Computed values

A Hᵢ-F_O pair in α-quartz silicon dioxide (charge +1, spin 1/2, about C1 symmetry, nucleus: O with 2 Si at 1.61 to 1.62 Å, 2.32 Å from the atom with the most spin) was studied in DD-PBE0 on HSE06 geometries (remark: this charge is never the stable one), where its ¹⁷O A_iso equals -15.7 MHz, its anisotropic ¹⁷O hyperfine coupling constant b (A∥ = a + 2b) equals -4.37 MHz, its ¹⁷O quadrupole coupling constant equals -5.42 MHz and its spin density integrated over the atom's Voronoi cell equals 0.022 electrons.

Within PBEsol on HSE06 geometries, the Oᵢ defect in ferroelectric orthorhombic hafnium dioxide (charge -1, spin 1/2, about C1 symmetry, nucleus: O with 1 O at 2.00 Å and 3 Hf at 2.06 to 2.32 Å, part of the defect, 2.0 Å from the atom with the most spin) (remark: this charge is never the stable one; the electron may be partly the host's own) is found to have a ¹⁷O A_iso of -64.0 MHz, an anisotropic ¹⁷O hyperfine coupling constant b (A∥ = a + 2b) of -56.7 MHz, a ¹⁷O quadrupole coupling constant of -5.91 MHz and a spin density integrated over the atom's Voronoi cell of 0.357 electrons.